DFT results

compound, space group, system, method, result, experiment
Pt2Ra, P6/mmm, -, r²SCAN+rVV10, elastic shear modulus 37 GPa; Young's modulus 96 GPa, -
Pa2CuAu3, Fmmm, (111) surface, PET-MAD, MLIP molecular adsorption energy of H2O (MLIP-relaxed structures) -1.23 eV, -
rock-salt magnesium monoxide, -, -, an optimally tuned hybrid, computed bandgap energy 8.20 eV, band gap = 7.8 eV (direct)
HgLi2GeSe4, Pna2_1, -, HSE06, computed bandgap energy 2.28 eV, "HgLi2GeSe4 (orthorhombic, Pmn21): band gap = 2.27 eV"
(0001) Sn3Mo4Hf4CaB12 surface, P-3m1, -, the study of adsorption in HSE06 (starting from r²SCAN's structures), HSE06 adsorption energy of H 0.61 eV; energy of adsorption of CO from the Heyd–Scuseria–Ernzerhof (HSE06) functional -0.42 eV; HSE06 adsorption energy of H relative to that of CO 1.03 eV, -
Ni2GeSb, Pmma, -, r2SCAN, magnetic moment per atom 0.00 μB/atom, -
Be7Cu16KSi8Te31Br, Cm, -, HSEsol, density ρ 5.58 g/cm³; energy above the convex hull of competing phases 49 meV atom⁻¹, -
Ag3Ge2Si3P6, I-43m, -, r2SCAN, E_f -0.15 eV atom⁻¹, -
InBiO4, P2/c, -, r²SCAN+rVV10, magnetic moment per atom 0.00 μB/atom, -
antifluorite dirubidium selenide, Fm-3m, -, "HSE06's gap, shifted by Allen-Heine-Cardona theory (r²SCAN) and a learned potential's expansion (of a structure that only it relaxed)", "Eg (300 K, r2SCAN phonons) 2.24 eV", -
Al35O3N33, P3m1, -, r2SCAN, E_f -1.73 eV atom⁻¹, -
MoIn26P27, F-43m, -, r²SCAN+rVV10, maximum atomic magnetic moment μ_max 0.56 Bohr magnetons; volume magnetization μ0M 0.00 T; E(lowest non-FM order) − E(FM) -3 meV per magnetic atom, -